Computed values

HSE06 on r²SCAN+rVV10 geometries predicts that a free-standing (001) film of 6 cation layers cut from monoclinic (P21/c) ZrO2 (2×1 cell, bare) (remark: not checked against measurements; the k-mesh can miss a band edge) has an electron affinity (EA) based on the bulk conduction band edge, averaged over the top and bottom surfaces of 3.85 eV.

HSE06 on r²SCAN+rVV10 geometries gives a free-standing (001) film of 6 cation layers cut from monoclinic (P21/c) HfO2 (in-plane lattice relaxed, with areas as cut, bare) (remark: not checked against measurements; the k-mesh can miss a band edge) an electron affinity (EA) based on the bulk conduction band edge, averaged over the top and bottom surfaces of 3.13 eV.

r²SCAN+rVV10 predicts that a substrate-free Hf0.5Zr0.5O2 film 6 cation layers thick, cut parallel to the (010) plane of the antipolar Pbca crystal (indexed using lattice parameters 10.0, 5.2 and 5.1 Å, alternating planes of hafnium and zirconium, uptake of 2 H2O per 51 Å² cell on each face) (remark: not checked against measurements; sensitive to the arrangement of H; the k-mesh can miss a band edge) has an electron affinity E_ea of the termination with the higher vacuum energy, using the bulk conduction band edge of 2.87 eV and an electron affinity measured from the bulk E_C to the lower of the two surface vacuum levels of 2.61 eV.